| crystal | symmetry | case | functional | result |
|---|---|---|---|---|
| LaYCo4Au4As4 | Pm | - | DFT (PBEsol) | ΔE<sub>f</sub> -0.35 eV atom⁻¹ |
| magnesium thiochromite (MgCr<sub>2</sub>S<sub>4</sub>) | Fd-3m, no. 227 | at p = 5 GPa | SevenNet-0 (machine-learned potential) | atomic volume 17.9 Å³ per atom |